With transition-state theory on HSE06-D3(BJ)//r2SCAN+rVV10, we obtain for bis(ethylcyclopentadienyl)ruthenium adsorbed on a full inhibitor layer of trimethoxy(phenyl)silane (bound by SiPh(OMe)3 + H* → SiC8H11O2* + CH4O; 2.1 per nm²) on a-SiO<sub>2</sub> with a surface OH coverage of 4.1 per nm² (10 Pa gas pressure, 1.45 nm² cell) (remark: not checked against measurements; one patch of a glass that a learned potential made; the slab has a lower form; with estimated vibrations) a log10 of the fractional coverage of physisorbed or chemisorbed intact molecules in equilibrium with the gas at 250 °C, not counting reactions of -7.8.

Calculations on ethanol adsorbed on OH- and NH-terminated β-Si<sub>3</sub>N<sub>4</sub>(0001) (6.0 OH/nm², 6.0 NH/nm²) (10 Pa gas pressure, 1.50 nm² cell) with transition-state theory on optB88-vdW//r2SCAN+rVV10 (remark: not checked against measurements; the slab has a lower form) yield a log10 of the fractional coverage of physisorbed or chemisorbed intact molecules in equilibrium with the gas at 250 °C, not counting reactions of -5.2.

With transition-state theory on rev-vdW-DF2//r2SCAN+rVV10, we obtain for bis(ethylcyclopentadienyl)ruthenium adsorbed on a full inhibitor layer of 1-hexyne (bound by BuCCH → C6H9* + ½ H2; 6.3 per nm²) on bare Ru(0001) (1.57 nm² cell, gas at 10 Pa) (remark: not checked against measurements; with estimated vibrations) a log10 of the fractional coverage of physisorbed or chemisorbed intact molecules in equilibrium with the gas at 250 °C, not counting reactions of -10.1.